Computed values

Q: What does r²SCAN give for hexagonal barium aluminum nitride (Ba3AlN3) [P63/m] (absolute temperature 300 K)?
A: The median phonon mean free path for heat conduction is 27 nm, the median group velocity of heat-carrying phonons is 1.9 km/s and the κ-weighted median phonon relaxation time is 14 ps.